Calculated properties

Within MACE-MPA-0 (machine-learned potential), trigonal YLuAl2O6 (space group No. 164) (remark: without LO-TO splitting) is found to have a highest zone-center phonon frequency of 824 cm⁻¹.
monoclinic CoPt3GeSi3 (space group No. 6) ((010)-plane biaxial strain: -2.4%) was studied in TPSS, where its density of states within about 0.2 eV of the Fermi level equals 0.267 states/eV per atom.
monoclinic LuBiH2O2S2 (space group No. 6) was studied in HSE06, where its mean distance from the Bi site to its 3 nearest neighbours equals 2.551 Å.
Within vdW-DF3-opt2, tetragonal TiPt2Al (space group No. 123) is found to have a volume of 14.8 Å³ per atom.